{"compound": "Si(OEt)4 adsorbed on GaN(0001), with OH on three in four of the top Ga atoms and H2O on the rest", "system": "coverage 0.95 × 10¹⁴ cm⁻², molecular state", "method": "r2SCAN+rVV10", "remark": "the slab has an unscreened polarization field; the surface is metastable, as it has a lower form", "deformation energy of the surface [eV]": 0.39, "deformation energy of the adsorbate [eV]": 0.21, "interaction energy of the deformed adsorbate and surface [eV]": -1.63, "nonlocal dispersion term of the adsorption energy [eV]": -0.70}